Calculated properties

MgAl3 (#65), +1.5% isotropic strain within the (001) plane by GGA-PBEsol → DOS near E_F (about ±0.2 eV) 0.404 states/eV per atom, average in-plane stress (tensile positive) 1.429 GPa
V3MoO6 (#146), at the lattice parameters of Nb3MoO6 by GGA-PBEsol (remark: doubtful) → avg. NN distance r_NN 2.056 angstrom, avg. NN distance at the V site (6 neighbors) 2.087 angstrom
Re3MoO12 (Cmmm) by PET-OMat-S (machine-learned potential) → lowest ω_opt(Γ) (< 0 if imaginary) 32.17 1/cm
MoSSe, sheet by LAK (remark: doubtful) → ionization energy 6.20 eV
CrPtS4 (#10), under uniaxial strain of +1.5% in the [001] direction, other dimensions fixed by GGA-PBE → magnetic moment per atom 0.41 μB/atom
Sn2HfGeP4 (Cm) by GGA-PBE → first-shell ⟨d⟩ at the P site 2.519 angstrom
SiGe (#156) by PET-OMAD-S (machine-learned potential) → lowest ω_opt(Γ) (< 0 if imaginary) 59.75 1/cm
CuCrO2 (C2/m) by GGA-PBEsol → cell parameter a 4.927 angstrom, cell parameter along the b axis 2.958 angstrom, cell parameter along the c axis 5.989 angstrom, crystal density 5.812 g/cm^3, avg. NN distance r_NN 1.882 angstrom, conventional unit cell angle β 105.0 degrees
Ir2GaPb (#187) by PET-OMAD-S (machine-learned potential) → bulk modulus K 151 GPa
YAl5N6 (P3m1), +1.5% biaxial strain in the (11-20) plane by PET-OMat-S+D3(BJ) (machine-learned potential) → volume per atom 11.7 Å³ per atom
In2GaAlN4 (#39) by B3LYP → calculated energy gap 2.48 eV
SiGe7 (Amm2) by GFN1-xTB (tight binding) → volume per atom 24.0 Å³ per atom